First-principles data

According to r²SCAN, ZnCoY$_{2}$C (space group #123) (remark: With all its spins parallel, the crystal lies 50 meV per spin above this order in r2SCAN, which is far less than in the model. So its spins don't follow the model, and none of these values can be relied on) has a mean spins with what they induce (Co) of 0.85 μB.
According to r2SCAN+U+rVV10, CrYTlBr$_{6}$ (space group #5) has an electron density of states mass of 8.4 m_e, an effective density of conduction states at 300 K of 6.1e+20 per cm³, a distance to the next conduction band of its spin of 1.47 eV, a distance to the conduction bottom of the other spin of 1.42 eV, a hole mass of 5.4 m_e and a hole density of states mass of 5.4 m_e.
At the r²SCAN level, AuIr$_{2}$Sc$_{3}$ (space group #123) (remark: metallic, and in good metals electrons carry most of the heat) shows a bulk over shear modulus of 2.37, a longitudinal sound speed of 4.57 km/s, a transverse sound speed of 2.37 km/s, a mean sound speed of 2.65 km/s, a Debye temperature of 304 K and a minimum lattice thermal conductivity of 0.77 W/(m K).
At the r²SCAN level, Bi$_{2}$WTi$_{8}$ (space group #12) shows a states at Fermi level with spin-orbit coupling of 0.51 per eV per atom.